Computed values

* bare Ru(0001) slab, reaction RuO4 → RuO3* + O* at a full inhibitor layer of octylphosphonic acid (bound by OctPO3H2 → PC8H18O3* + ½ H2; 5.7 per nm²), 1.57 nm² cell, gas at 10 Pa: transition-state theory on r2SCAN+rVV10 (remark: not checked against measurements; from a constrained structure, not a true saddle; its electronic state is in doubt; the final products' energy is unknown; the top may be a constrained point on the way into the layer; with estimated vibrations) log10 of net reaction events per site per second at 150 °C, disregarding competing reactions -21.5, log10 of net reaction events per site per second at 250 °C, disregarding competing reactions -17.2, log10 of net reaction events per site per second at 350 °C, disregarding competing reactions -14.3
* bare TiN(100) slab, reaction W(CO)6 → W(CO)5* + CO* at a full inhibitor layer of aniline (bound by aniline → C6H6N* + ½ H2; 4.5 per nm²), 1.78 nm² cell, gas at 10 Pa: transition-state theory on optB88-vdW//r2SCAN+rVV10 (remark: not checked against measurements; an unconfirmed saddle; its electronic state is in doubt; the product can fall back, so it assumes a further step that takes 1 s; with estimated vibrations) log10 of net reaction events per site per second at 150 °C, disregarding competing reactions -24.9, log10 of net reaction events per site per second at 250 °C, disregarding competing reactions -22.8, log10 of net reaction events per site per second at 350 °C, disregarding competing reactions -21.6
* amorphous HfO2 with 6.7 OH/nm², reaction C3H7O* + H2O → iPrOH + OH* at a full inhibitor layer of isopropanol (bound by iPrOH + OH* → C3H7O* + H2O; 5.0 per nm²), 1.19 nm² cell, gas at 10 Pa: transition-state theory on HSE06-D3(BJ)//r2SCAN+rVV10 (remark: r2SCAN+rVV10 missed its lab check on layers' densities and losses; an unconfirmed saddle; one patch of a glass that a learned potential made; other bonds change too; the loss may only thin the layer; the product isn't quite the equation's; the top comes before the co-reactant splits; with estimated vibrations) log10 of net reaction events per site per second at 150 °C, disregarding competing reactions 0.3, log10 of net reaction events per site per second at 250 °C, disregarding competing reactions 0.8, log10 of net reaction events per site per second at 350 °C, disregarding competing reactions 1.2, log10 of net reaction events per site per second at 450 °C, disregarding competing reactions 1.6
* bare W(110) slab, reaction HfCl4 → HfCl3* + Cl* at a full inhibitor layer of butylsilane (bound by SiH3(nBu) → SiC4H11* + ½ H2; 4.7 per nm²), 1.48 nm² cell, gas at 10 Pa: transition-state theory on r2SCAN+rVV10 (remark: not checked against measurements; from a constrained structure, not a true saddle; other bonds change too; the product can fall back, so it assumes a further step that takes 1 s; the top may be a constrained point on the way into the layer; with estimated vibrations) log10 of net reaction events per site per second at 150 °C, disregarding competing reactions -16.8, log10 of net reaction events per site per second at 250 °C, disregarding competing reactions -16.2, log10 of net reaction events per site per second at 350 °C, disregarding competing reactions -15.8
* bare Cu(111) slab, reaction Hf(OiPr)4 → C12H27HfO4* + H* (by C-H scission; Hf(OiPr)4 = tetraisopropoxohafnium) at a full inhibitor layer of acetic acid (bound by AcOH → C2H3O2* + ½ H2; 6.7 per nm²), 1.48 nm² cell, gas at 10 Pa: transition-state theory on r2SCAN+rVV10 (remark: not checked against measurements; a product has no bond to the surface, and might desorb; assumes that the H is carried off; the inhibitors move aside, over an unknown barrier; with estimated vibrations) log10 of net reaction events per site per second at 150 °C, disregarding competing reactions -24.8, log10 of net reaction events per site per second at 250 °C, disregarding competing reactions -20.7, log10 of net reaction events per site per second at 350 °C, disregarding competing reactions -17.9
* amorphous SiO2 with 4.1 OH/nm², reaction O-H* + SiH2I2 → O-SiHI2* + H2 at a full inhibitor layer of (dimethylamino)trimethylsilane (bound by SiMe3(NMe2) + H* → SiC3H9* + C2H7N; 2.8 per nm²), less one molecule per cell,, 1.45 nm² cell, gas at 10 Pa: transition-state theory on HSE06-D3(BJ)//r2SCAN+rVV10 (remark: not checked against measurements; a higher saddle may lie on the way; an unconfirmed saddle; one patch of a glass that a learned potential made; the slab has a lower form; with estimated vibrations) log10 of net reaction events per site per second at 250 °C, disregarding competing reactions -12.8, log10 of net reaction events per site per second at 400 °C, disregarding competing reactions -10.2, log10 of net reaction events per site per second at 550 °C, disregarding competing reactions -8.5